Calculated properties

With PBEsol on HSE06 geometries, we obtain for the Mn-Mg pair (Mn$_\text{Ga}$–Mg$_\text{Ga}$) in α-gallium mononitride (charge -1, spin 2, about Cs symmetry, nucleus: Ga with 4 N at 1.95 to 1.96 Å, 3.17 Å from the atom with the most spin, mean of 2 alike) a nuclear quadrupole coupling constant (NQCC) of gallium-69 of 2.71 MHz and an atomic spin population (Voronoi partitioning) of 0.006 electrons.
With DFT-HSE06, we obtain for the Sn-Mg pair (Sn$_\text{Ga}$–Mg$_\text{Ga}$) in monoclinic gallium sesquioxide (charge +1, spin 1/2, on the Ga site with 6 O at a mean 2.00 Å and the Ga site with 6 O at a mean 2.00 Å, about C1 symmetry, nucleus: Ga with 4 O at 1.81 to 1.92 Å, 1.92 Å from the atom with the most spin) a nuclear quadrupole coupling constant (NQCC) of gallium-69 of 34.5 MHz, a quadrupolar asymmetry parameter η$_Q$ of 0.24, an atomic spin population (Voronoi partitioning) of -0.005 electrons, a N$_s$↑ − N$_s$↓ in the atom's PAW sphere of -0.004 electrons, a net p-electron spin within the atom's projector augmented-wave sphere of -0.010 electrons and a d-orbital spin population in the atom's PAW sphere of 0.005 electrons.
Calculations on Zr-doped InGaZnO$_4$ (R3m, 4% of Zn sites, 4.9×10²⁰ cm⁻³) (Ga and Zn ordered into separate layers, periodic impurities in the neutral charge state, lattice vectors from r2SCAN before doping, SOC off) with TASK on r2SCAN geometries (remark: not checked against measurements) yield a v$_{doped}$/v$_{undoped}$ (band velocity at the Fermi surface, supercell folding corrected) of 1.01, a retained spectral weight (unfolded band, Fermi surface) of 97 %, a Zr contribution to the band at the Fermi level of 0.2 % and a contribution of the replaced host atom to the band at the Fermi surface before doping of 0.3 %.
With DFT-r2SCAN, we obtain for Sb migration by the vacancy mechanism in ScAl (Pm-3m) (on Al's site, paired with a vacancy of Al, rich limits set by the pure elements or spontaneous vacancies, ignoring other compounds) (remark: this method missed its lab check; the whole cell distorts, so it may depend on the cell's size; an upper bound; diffusion in real samples may be far faster) an activation energy of diffusion with equilibrium vacancies, Sc-rich of 2.74 eV and an activation energy of diffusion with equilibrium vacancies, Al-rich of 3.72 eV.
With binary-encounter-Bethe (BEB) theory on G0W0 levels//ωB97X-D3(BJ), we obtain for gaseous CrH (name: chromium monohydride) (remark: not checked against measurements) a total ionisation cross section σ$_{ion}$ for 8 eV electrons of 0.0418 Å², a total ionisation cross section σ$_{ion}$ for 10 eV electrons of 0.483 Å², a total ionisation cross section σ$_{ion}$ for 12 eV electrons of 1.23 Å², a total ionisation cross section σ$_{ion}$ for 15 eV electrons of 2.20 Å², a total ionisation cross section σ$_{ion}$ for 20 eV electrons of 3.35 Å² and a total ionisation cross section σ$_{ion}$ for 30 eV electrons of 4.61 Å².
With r2SCAN molecular dynamics, we obtain for the recoil ejection of Cu from the surface of bare Cu$_2$O(111) slab (outward normal impulse on the copper atom, bound to 1 surface oxygen atom and recessed 1.23 Å from the highest atom, 1.24 nm² simulation cell at 0 K) (remark: not checked against measurements; may be off, as the trajectory didn't conserve energy well) a critical recoil energy of 4.35 eV and a threshold recoil energy divided by the unrelaxed removal energy of 1.17.
Calculations on an antipolar o-Hf$_{0.5}$Zr$_{0.5}$O$_2$ (010) film (Pbca, freestanding, 6 cation layers thick) (Miller indices referred to a 10.0 × 5.2 × 5.1 Å cell, alternating Hf and Zr planes, 2 HF adsorbed per 51 Å² cell on each surface) with one-shot HSE06 on r2SCAN+rVV10 orbitals and geometries (remark: not checked against measurements; sensitive to the arrangement of H; the k-mesh can miss a band edge) yield an IP (surface with the higher vacuum level) of 8.38 eV, an ionization energy of the surface with the lower vacuum level of 8.31 eV, a depth of the conduction band minimum below the higher of the two surface vacuum levels of 2.86 eV, an electron affinity relative to the lower of the film's two vacuum levels of 2.79 eV and a calculated band gap (counting any surface states) of 5.5 eV.
With DFT-HSE06, we obtain for an interfacial Al dangling bond backed by three N, with H added, in Si$_3$N$_4$ on the polar faces of Al$_{0.25}$Ga$_{0.75}$N (0.7 Å from interface 1 on the Al$_{0.25}$Ga$_{0.75}$N side, metal-face Al$_{0.25}$Ga$_{0.75}$N(0001) in contact with Si$_3$N$_4$) (remark: one site in one model; a lower structure may be missing; a form with H as a separate proton is probably lower; not checked against measurements) a binding energy E$_b$ referenced to an isolated H atom, positive for a bound state, with the defect charge unchanged at 0 of 3.60 eV and a binding energy relative to an isolated H atom (positive if bound) with the Fermi level at the valence band maximum of Al$_{0.25}$Ga$_{0.75}$N of 0.40 eV.
Calculations on a Si dangling bond (backed by two Si and one Ge) near the interface of SiO2 on Si0.5Ge0.5(001) strained to Si (0.8 Å into the Si0.5Ge0.5 from interface 2, total charge 0, reaction: Si-H + HF → Si-F + H2) with DFT-r2SCAN (remark: one path at one site in one model; not checked against measurements) yield an energy at the top of the reaction barrier, taking the isolated uncharged passivated site plus HF in vacuum as zero of 1.37 eV, an energy of the final configuration relative to an isolated uncharged passivated centre and one HF molecule in vacuum of -0.37 eV and a ΔE of reaction, isolated reactants to isolated products of -0.94 eV.
With PBE0-D3(BJ)//ωB97X-D3(BJ), we obtain for the product complex (PC) for Rh(CH$_2$CHCH$_2$)(CO)$_2$ + PH$_3$ → Rh(PH$_2$)(CO)$_2$ + CH$_3$CHCH$_2$ (protolysis, gas phase) (singlet spin state) (remark: not checked against measurements) a H(298 K) − ΣH(free reactants, 298 K) of -44.7 kJ mol⁻¹.
Calculations on a bilayer of BiTeCl (Te-Bi-Cl from the bottom) on BiTeCl (Cl-Bi-Te from the bottom) in AcB CaB stacking (stacking notation starts at the bottom, capitals mark anions) with rev-vdW-DF2 (remark: not checked against measurements) yield a potential step ΔV (upper minus lower vacuum) of -43.4 mV, an in-plane rigid-layer mode frequency of 14.3 cm⁻¹, a rigid-layer LBM frequency of 24.1 cm⁻¹ and an avg. ESP at upper-layer atoms minus avg. ESP at lower-layer atoms of -44.9 mV.
With DFT-HSE06, we obtain for a Zn substitutional on Ge in tetragonal germanium(IV) oxide (charge +1, spin 3/2, about C2h symmetry, nucleus: O with 2 Ge at 1.86 Å and 1 Zn at 1.95 Å, 2.84 Å from the atom with the most spin, mean of 2 alike) a net p-electron spin within the atom's projector augmented-wave sphere of 0.135 electrons.
Calculations on the gas-phase formation of V(SiHCl$_2$)Cl$_3$ and HCl from VCl$_4$ and SiH$_2$Cl$_2$ by silylation with PBE0-D3(BJ)//ωB97X-D3(BJ) (remark: not checked against measurements) yield a Δ$_r$H(298 K) of 98.3 kJ mol⁻¹.
Calculations on a thin-film GaN(0001) capacitor (wurtzite phase, NbO$_2$-terminated SrNbO$_3$(001) electrodes, short-circuited) (8 cation planes thick, cubic perovskite SrNbO3 strained to fit the film, single domain, at the interface that the polarization points away from) with r2SCAN+rVV10 (remark: not checked against measurements; an interface reacted) yield a number of contacts from film N to electrode Nb, normalized by interface area of 8.9 per nm², a minimum distance between N in the film and Nb in the electrode of 1.97 angstrom, an average N(film)–Nb(electrode) bond length of 2.16 angstrom, a number of contacts from film Ga to electrode Nb, normalized by interface area of 13.9 per nm², a minimum distance between Ga in the film and Nb in the electrode of 2.82 angstrom and an average Ga(film)–Nb(electrode) bond length of 3.16 angstrom.
Calculations on O vacancy with added H near the amorphous HfO$_2$/amorphous Al$_2$O$_3$ interface (d$_{int}$ = 0.1 Å (in a-Al$_2$O$_3$, from interface #1)) with DFT-r2SCAN (remark: one site in one model; a lower structure may be missing; the passivant doesn't stay bonded at the defect; not checked against measurements) yield a binding energy E$_b$ referenced to an isolated H atom, positive for a bound state, with the defect charge unchanged at +2 of 0.82 eV.
Calculations on gaseous Sn(NHMe)4 (name: tetrakis(methylamido)tin) with binary-encounter-Bethe (BEB) theory on G0W0 levels//ωB97X-D3(BJ) (remark: not checked against measurements) yield a ⟨σ$_{ion}$ v⟩ for Maxwellian electrons at kT_e = 2 eV of 1e-15 m³/s, a ⟨σ$_{ion}$ v⟩ for Maxwellian electrons at kT_e = 3 eV of 7e-15 m³/s, a ⟨σ$_{ion}$ v⟩ for Maxwellian electrons at kT_e = 5 eV of 4.1e-14 m³/s and a ⟨σ$_{ion}$ v⟩ for Maxwellian electrons at kT_e = 10 eV of 2e-13 m³/s.
With B3LYP-D4/C-PCM, we obtain for the second transition state in the aqueous oxidation of the Si-As bond of SiH2(OH)-AsH2 (a cluster model of arsenic-doped silicon) by H2SO5 (3 further explicit waters, etchant at 1 mol/L, its parts already together, multistep oxidation; at this point: Si-O forms and Si-As breaks) a Si(central)–As(leaving) bond length of 2.447 angstrom, an absolute value of the imaginary frequency of 129 cm⁻¹, a Si-O distance (forming bond) of 2.144 angstrom and an angle between the incoming and leaving groups at the reaction center of 77 degrees.
With DFT-r2SCAN, we obtain for interstitial Ir in amorphous Zn$_2$SiO$_4$ (q = +3, average of the lowest-energy sites of the cells) (remark: this method missed its lab check; a learned potential made the glass) a d$_{min}$(Ir–X), X = any neighbouring atom of 1.94 angstrom.
Calculations on a shorted capacitor of tetragonal (P4mm) PbTiO3 (001) between Cu(001) electrodes (16 cation planes thick, ending in TiO2 below and PbO above, fcc Cu strained to fit the film, abrupt single-domain model, polarized toward the top interface, reached by spontaneous reversal from the opposite polarity, planes counted from the interface that the polarization points away from) with r2SCAN+rVV10 (remark: not checked against measurements; the electrode is strained by up to 8.7%) yield an out-of-plane polar cation–anion displacement δ$_z$ in cation plane 13 of 0.29 angstrom, an out-of-plane polar cation–anion displacement δ$_z$ in cation plane 14 of 0.39 angstrom, an out-of-plane polar cation–anion displacement δ$_z$ in cation plane 15 of 0.30 angstrom and an out-of-plane polar cation–anion displacement δ$_z$ in cation plane 16 of 0.36 angstrom.
With PBE0-D3(BJ)//ωB97X-D3(BJ), we obtain for the gas-phase dissociative electron attachment e⁻ + AsMe2(NEtMe) → AsMe(NEtMe) + CH3⁻ (remark: not checked against measurements) a thermodynamic threshold (T = 0 K) of 2.60 eV.
Calculations on a single Pd-for-Ti substitution in the uppermost atomic plane of Ti(0001) with BEEF-vdW on rescaled rev-vdW-DF2 geometries (remark: the same calculation in rev-vdW-DF2 missed its lab check on pure metals; magnetic, but relaxed without spin) yield a reaction energy ΔE for host + Pd(s) → Pd-substituted host + Ti(s) of -1.45 eV and an energy of the impurity at this site relative to the same kind of site 4.5 Å deep (negative means more stable here) of -0.60 eV.
Calculations on a surface Co atom (bonded to 9 Co, and to C of the adsorbate; 0.1 Å above the adsorbate-free surface's top heavy atom; one of 2 alike) beside the adsorbed product of the step OMe* → O* + CH3* (earlier: OMe is adsorbed alone) on adsorbate-free Co(0001) (surface concentration Γ = 1.19 nm⁻²) with PBEsol ΔSCF on r2SCAN+rVV10 geometries (remark: the product may have lower forms; about the mean of a spin-split line) yield a Co 2p3/2 CLS relative to the substrate component of -0.10 eV.
With r2SCAN+rVV10, we obtain for the reaction La* + Cl* + H(Me2amd)(g) → La(Me2amd)* + HCl(g) (Me2amd = N,N'-dimethylacetamidinate) at a top La atom (originally bonded to 8 Cl) on LaCl$_3$(10-10) facet (surface unit cell of 1.96 nm²) (remark: not checked against measurements) a ΔE of ligand uptake of 0.53 eV.
With rev-vdW-DF2, we obtain for SiCl$_2$F$_2$* → SiCl$_2$F* + F* on a RuSi(110) slab (CsCl type, Ru/Si-terminated) with a preadsorbed F coverage of 12.3 nm⁻² (0.97 nm² surface supercell) (remark: this method missed its lab check on clean surfaces' barriers; the layer has a lower arrangement that the search missed; the surface itself rearranges; counts from the reactant's rearranged layer; may include a further rebuilding of the surface; only an estimate, as no saddle converged) a transition-state energy relative to the gas-phase reactant of 1.79 eV and a TS energy shift, covered minus clean surface, gas-referenced of 1.29 eV.